Calculated properties

tetragonal (P42/nmc) HfO2 with Zr on 25% of the cation sites, with the dopants filling adjacent cation planes in turn, normal to the polar phase's a axis, stress-free, Hf24Zr8O64 cell by r2SCAN (remark: not checked against measurements) => mean optical dielectric constant 4.82
tetragonal (P42/nmc) HfO2 with Si on 3.12% of the cation sites and uncompensated vacancies on 1.56% of the O sites, stress-free, one quasi-random Hf31SiO63 cell by r2SCAN (remark: not checked against measurements; the tetragonal cell is distorted, and is tetragonal only on average; the cell is held, and may deform if free) => mean optical dielectric constant 4.80